DFT results

1. monoclinic PtAu₅Zn₂ in Pm, monoclinic, pair in the close arrangement: HSEsol mean density of states in a window of roughly ±0.4 eV centred on EF 0.279 states/eV per atom
2. rhombohedral SrPuO₄ in R-3m, rhombohedral, neutral O monovacancy (V_O) (10-fold site), supercell of 24 atoms: r2SCAN meta-GGA (remark: doubtful) mean density of states in a window of roughly ±0.4 eV centred on EF 0.235 states/eV per atom, spin polarisation of the electronic states near the Fermi level 100 %
3. tetragonal TaIrNiZn in I-4m2, tetragonal: MS-PBEl mean density of states in a window of roughly ±0.4 eV centred on EF 0.476 states/eV per atom
4. trigonal Ni₃Au₃InSn₅ in P3m1, trigonal: rev-vdW-DF2 mean density of states in a window of roughly ±0.4 eV centred on EF 0.452 states/eV per atom
5. W3Mo3RuIr in R3, neutral W vacancy, 32-atom cell: HISS mean density of states in a window of roughly ±0.4 eV centred on EF 0.693 states/eV per atom
6. cubic Sc₄As₃Se in Pm-3m, cubic: DFT-LDA mean density of states in a window of roughly ±0.4 eV centred on EF 0.276 states/eV per atom
7. tetragonal CaLa₂SnO in P4/mmm, tetragonal: r2SCAN meta-GGA mean density of states in a window of roughly ±0.4 eV centred on EF 0.730 states/eV per atom
8. MoAs2 in C2/m, Al substituting for Mo, 1 in 12: OFR2 mean density of states in a window of roughly ±0.4 eV centred on EF 0.412 states/eV per atom
9. cubic MgZrPdCu in F-43m, cubic, neutral Pd-on-Mg antisite (Pd_Mg), supercell of 32 atoms: r2SCAN+SOC mean density of states in a window of roughly ±0.4 eV centred on EF 0.653 states/eV per atom
10. orthorhombic Zr₂Ir₂SiGe in Pmn2₁, orthorhombic: r2SCAN meta-GGA mean density of states in a window of roughly ±0.4 eV centred on EF 0.513 states/eV per atom, Voigt–Reuss–Hill shear modulus 108.6 GPa, VRH Young's modulus 277.3 GPa, excess enthalpy over a mechanical mixture of Pnma ZrIrGe and Pnma ZrIrSi 0.272 meV per atom, Hill-averaged Poisson ratio 0.276, polycrystalline longitudinal sound velocity 5.589 km/s
11. D019 WIr₃, Ru replacing W (Ru_W), 1/6 substitution: r2SCAN meta-GGA mean density of states in a window of roughly ±0.4 eV centred on EF 0.672 states/eV per atom
12. tetragonal Ca₂Pt₃PdAl₄ in P-4m2, tetragonal, neutral Pd monovacancy (V_Pd), supercell of 40 atoms: DFT (PBEsol) mean density of states in a window of roughly ±0.4 eV centred on EF 0.465 states/eV per atom
13. tetragonal Hf₄PdCu in P4/mmm, tetragonal: r2SCAN meta-GGA mean density of states in a window of roughly ±0.4 eV centred on EF 0.636 states/eV per atom
14. MnSbTe, sheet: r2SCAN meta-GGA mean density of states in a window of roughly ±0.4 eV centred on EF 0.441 states/eV per atom, spin polarisation of the electronic states near the Fermi level 13.32 %, maximum atom-resolved spin moment 3.521 μ_B
15. hexagonal Co₃Si in P6₃/mmc, hexagonal: AM05 (remark: doubtful: the cells may be in different spin or electronic states, so their differences needn't come from the stated change) mean density of states in a window of roughly ±0.4 eV centred on EF 1.388 states/eV per atom
16. tetragonal Mg₁₂In₃Ga in P4/mmm, tetragonal, Al replacing Mg (Al_Mg) (site 4 of 5), 1/48 substitution: HSE06 hybrid DFT mean density of states in a window of roughly ±0.4 eV centred on EF 0.330 states/eV per atom
17. Hf5Se7Te3 in P3m1, Sn substituting for Hf (site 5 of 5), 1 in 15: DFT-LDA mean density of states in a window of roughly ±0.4 eV centred on EF 0.247 states/eV per atom
18. D022 niobium trialuminide, In replacing Al (In_Al) (site 2 of 2), x_In = 3.7%: optPBE-vdW mean density of states in a window of roughly ±0.4 eV centred on EF 0.186 states/eV per atom
19. HfZrV4 in F-43m: r2SCAN+SOC mean density of states in a window of roughly ±0.4 eV centred on EF 1.958 states/eV per atom
20. PtAg3 in Pm-3m, Bi substituting for Ag, 1 in 24: optB88-vdW mean density of states in a window of roughly ±0.4 eV centred on EF 0.271 states/eV per atom
21. hexagonal Zr₂PtPdGa₂ in P-6m2, hexagonal, neutral Zr monovacancy (V_Zr), supercell of 36 atoms: HSE06 hybrid DFT mean density of states in a window of roughly ±0.4 eV centred on EF 0.525 states/eV per atom
22. monoclinic ZrSi₂ (zirconium disilicide) in C2/c, monoclinic, W replacing Zr (W_Zr), 1/10 substitution: DFT-LDA mean density of states in a window of roughly ±0.4 eV centred on EF 0.345 states/eV per atom
23. tetragonal Mn₂Fe₂Ni₃ in I4mm, tetragonal: TASK mean density of states in a window of roughly ±0.4 eV centred on EF 0.772 states/eV per atom, spin polarisation of the electronic states near the Fermi level -48.05 %, maximum atom-resolved spin moment 3.363 μ_B
24. monoclinic HfZr₂Ti₃N₆ in P2/m, monoclinic, neutral Ti monovacancy (V_Ti) (site 2 of 2), supercell of 24 atoms: DFT (PBEsol) mean density of states in a window of roughly ±0.4 eV centred on EF 0.334 states/eV per atom
25. Fe5Al8 in I-43m, Cd substituting for Al (12-fold site), 1 in 16: optB86b-vdW mean density of states in a window of roughly ±0.4 eV centred on EF 0.552 states/eV per atom, spin polarisation of the electronic states near the Fermi level -47.19 %, total spin moment ms of the cell 15.3 μ_B, maximum atom-resolved spin moment 1.872 μ_B
26. tetragonal Ni₄Si in I4/m, tetragonal, Zn replacing Ni (Zn_Ni), x_Zn = 25%: v2-sregTM mean density of states in a window of roughly ±0.4 eV centred on EF 0.501 states/eV per atom
27. rhombohedral Mg₂PtGaO₆ in R3, rhombohedral, Cd replacing Ga (Cd_Ga), 1/4 substitution: OFR2 mean density of states in a window of roughly ±0.4 eV centred on EF 0.466 states/eV per atom
28. tetragonal Hf₆VCN₆ in I4/mmm, tetragonal, W replacing Hf (W_Hf) (site 3 of 3), x_W = 16.7%: DFT-LDA mean density of states in a window of roughly ±0.4 eV centred on EF 0.435 states/eV per atom
29. La2Rh4AgAs3 in C222, Cu substituting for Rh (site 2 of 3), 1 in 12: r2SCAN meta-GGA mean density of states in a window of roughly ±0.4 eV centred on EF 0.528 states/eV per atom
30. VNiSi in P3m1, Sn substituting for Si (next to 4 Ni and 6 V), 1 in 12: DFT (PBEsol) mean density of states in a window of roughly ±0.4 eV centred on EF 0.781 states/eV per atom, spin polarisation of the electronic states near the Fermi level -0.47 %, total spin moment ms of the cell 3.949 μ_B, maximum atom-resolved spin moment 0.494 μ_B
31. hexagonal SrPt₆Ga₄ in P-6m2, hexagonal, Pb replacing Ga (Pb_Ga) (9-fold site), 1/12 substitution: HSE06 hybrid DFT mean density of states in a window of roughly ±0.4 eV centred on EF 0.311 states/eV per atom
32. hexagonal Zr₃SnTe₈ in P6₃mc, hexagonal, neutral Te monovacancy (V_Te) (site 4 of 4), supercell of 24 atoms: HSE06 hybrid DFT mean density of states in a window of roughly ±0.4 eV centred on EF 0.228 states/eV per atom